Computed values

In2Ga3Al3Sb8 [P1, No. 1], neutral Ga on the In site (site 1 of 2), 32-site supercell / HSE06 / mean outward shift of the defect site's first shell of neighbours: -0.111 Å / largest shift of a host atom: 0.127 Å
rutile hafnium(IV) oxide [P42/mnm, No. 136], neutral vacant O site, 24-site supercell / r2SCAN / mean outward shift of the defect site's first shell of neighbours: -0.018 Å / largest shift of a host atom: 0.050 Å
HfSn3S7Se [Cm, No. 8], neutral vacant Sn site (next to 4 S and 2 Se), 24-site supercell / r²SCAN+D3(BJ) / mean outward shift of the defect site's first shell of neighbours: -0.208 Å / largest shift of a host atom: 1.203 Å
BaAgInP2 [C2/m, No. 12], neutral vacant In site, 30-site supercell / r2SCAN / mean outward shift of the defect site's first shell of neighbours: -0.059 Å / largest shift of a host atom: 0.800 Å